{"compound": "pair of neutral Sc and Sr atoms in vacuum", "system": "different orbitals for different spins, lowest state found", "method": "scalar-relativistic ωB97M-V", "remark": "unlike r2SCAN's", "net unpaired electron count at an internuclear distance of 0.8 Å": 1, "net unpaired electron count at an internuclear distance of 2 Å": 1, "net unpaired electron count at an internuclear distance of 2.6 Å": 3, "net unpaired electron count at an internuclear distance of 2.8 Å": 3, "net unpaired electron count at an internuclear distance of 3 Å": 3}
{"compound": "pair of neutral Y and Hg atoms in vacuum", "system": "different orbitals for different spins, lowest state found", "method": "scalar-relativistic CCSD(T)", "remark": "less sure, as one determinant describes the pair poorly; unlike r2SCAN's", "net unpaired electron count at an internuclear distance of 2.2 Å": 1}
{"compound": "an isolated pair of neutral Fe and Sb atoms", "system": "lowest electronic state found, spin-unrestricted", "method": "scalar-relativistic CCSD(T)", "remark": "unlike r2SCAN's", "net unpaired electron count at an internuclear distance of 1 Å": 1, "net unpaired electron count at an internuclear distance of 1.3 Å": 1, "net unpaired electron count at an internuclear distance of 1.8 Å": 1}
{"compound": "an isolated pair of neutral Cr and Sb atoms", "system": "lowest electronic state found, spin-unrestricted", "method": "scalar-relativistic MP2", "remark": "unlike r2SCAN's", "net unpaired electron count at an internuclear distance of 1.2 Å": 1}